YSc$_{2}$N$_{3}$ [P4/mmm, No. 123] ((100) biaxial strain, ε$_{∥}$ = +1.5%, ε$_{⊥}$ = 0) was studied in LDA, where its energy relative to the unstrained cell equals 7.835 meV/atom and its mean in-plane stress, positive in tension equals 7.166 GPa.
Within HSE06@PBE, Ge$_{2}$SbAsSe$_{5}$ [P3m1, No. 156] is found to have a theoretical smallest direct gap of 0.380 eV.